Task: estimate the rigid-ion Morse (force field) result for Ba7CaO8 (P-6m2) (remark: doubtful: the cell and its end members may not have kept one structure).
Answer: BaO–CaO mixing energy (P63/mmc endmembers as reference) 42.69 meV/atom

Q: What does r2SCAN give for BaCa3O4 (P63/mmc) (remark: doubtful: two programs disagree under PBEsol)?
A: The BaO–CaO mixing energy (P63/mmc endmembers as reference) is 153.3 meV/atom.